| crystal | case | functional | result |
|---|---|---|---|
| gaseous Ag(guan) | guan: N,N'-diisopropyl-2-dimethylamidoguanidinato | PBE0-D3(BJ) | μ 0.35 D; orbital energy of the HOMO -5.44 eV; computed ε_LUMO − ε_HOMO 3.53 eV; ZPVE 756.7 kJ mol⁻¹; standard molar entropy S°_m(298 K) 553 J/(mol K); harmonic wavenumber of the most intense infrared absorption 1514 1/cm |
| gaseous MoCl5, the monomer of Mo2Cl10 | from the crystal with space group P-1, 1 formula unit per primitive cell | rev-vdW-DF2 | μ 0.67 D; minimum harmonic wave number 50 1/cm |
| gaseous WF6 | - | ωB97X-D3(BJ) | μ 0.00 D |
| gaseous FeCpCl(CO)2 | - | PBE0-D3(BJ) | μ 5.33 D; orbital energy of the HOMO -6.69 eV; computed ε_LUMO − ε_HOMO 5.14 eV; ZPVE 275.1 kJ mol⁻¹; standard molar entropy S°_m(298 K) 423 J/(mol K); harmonic wavenumber of the most intense infrared absorption 2132 1/cm |
| an isolated pair of neutral C and Cs atoms | lowest electronic state found, positive if the Cs end is positive | scalar-relativistic r2SCAN | electric dipole moment μ(r = 0.45 Å) 2.81 D; electric dipole moment μ(r = 0.5 Å) 3.17 D; electric dipole moment μ(r = 0.6 Å) 0.36 D; electric dipole moment μ(r = 0.7 Å) -2.02 D; electric dipole moment μ(r = 0.8 Å) -1.06 D; electric dipole moment μ(r = 0.9 Å) -0.68 D |
| gaseous MgMe2 | name: dimethylmagnesium | ωB97M-V without VV10//ωB97X-D3(BJ) | dipole moment μ 0.00 D |
| gaseous InBr3(C2H4) | - | PBE0-D3(BJ) | μ 3.79 D; orbital energy of the HOMO -8.30 eV; computed ε_LUMO − ε_HOMO 5.96 eV; ZPVE 145.4 kJ mol⁻¹; standard molar entropy S°_m(298 K) 456 J/(mol K); harmonic wavenumber of the most intense infrared absorption 1044 1/cm |
| gaseous ZnH(OtBu) | - | PBE0-D3(BJ) | μ 0.95 D; orbital energy of the HOMO -7.31 eV; computed ε_LUMO − ε_HOMO 6.85 eV; ZPVE 345.8 kJ mol⁻¹; standard molar entropy S°_m(298 K) 374 J/(mol K); harmonic wavenumber of the most intense infrared absorption 1230 1/cm |
| single gas-phase pair of neutral C and Ti atoms | lowest state found, positive when the dipole vector (− to +) points toward Ti | scalar-relativistic r2SCAN | electric dipole moment μ(r = 1.4 Å) 5.39 D |
| gaseous Co(CH3O)(CO)2 | - | ωB97X-D3(BJ) | μ 2.16 D |
| single gas-phase pair of neutral Li and Mg atoms | lowest state found, positive when the dipole vector (− to +) points toward Mg | scalar-relativistic r2SCAN | electric dipole moment μ(r = 1.2 Å) -1.19 D; electric dipole moment μ(r = 1.3 Å) -1.35 D; electric dipole moment μ(r = 1.4 Å) -1.45 D; electric dipole moment μ(r = 1.5 Å) -1.50 D; electric dipole moment μ(r = 1.6 Å) -1.52 D; electric dipole moment μ(r = 1.8 Å) -1.57 D |
| gaseous TaCl(NH2)4 | - | PBE0-D3(BJ) | μ 4.25 D; orbital energy of the HOMO -7.29 eV; computed ε_LUMO − ε_HOMO 6.13 eV; ZPVE 273.4 kJ mol⁻¹; standard molar entropy S°_m(298 K) 416 J/(mol K); harmonic wavenumber of the most intense infrared absorption 489 1/cm |
| an isolated pair of neutral F and Ge atoms | lowest electronic state found, positive if the Ge end is positive | scalar-relativistic r2SCAN | electric dipole moment μ(r = 1 Å) -2.49 D; electric dipole moment μ(r = 1.1 Å) -2.05 D; electric dipole moment μ(r = 1.2 Å) -1.57 D; electric dipole moment μ(r = 1.3 Å) -1.03 D; electric dipole moment μ(r = 1.4 Å) -0.46 D; electric dipole moment μ(r = 1.5 Å) 0.14 D |
| gaseous MoH(SiHCl2)Cp2 | - | ωB97X-D3(BJ) | μ 5.96 D |
| gaseous TiCl2(NH2)2 | name: diamidodichlorotitanium | ωB97M-V without VV10//ωB97X-D3(BJ) | dipole moment μ 3.45 D |
| an isolated pair of neutral Ne and Au atoms | lowest electronic state found, positive if the Au end is positive | scalar-relativistic r2SCAN | electric dipole moment μ(r = 0.25 Å) 0.65 D; electric dipole moment μ(r = 0.3 Å) -1.25 D; electric dipole moment μ(r = 0.35 Å) -1.47 D; electric dipole moment μ(r = 0.4 Å) 2.99 D; electric dipole moment μ(r = 0.45 Å) 2.93 D; electric dipole moment μ(r = 0.5 Å) 3.21 D |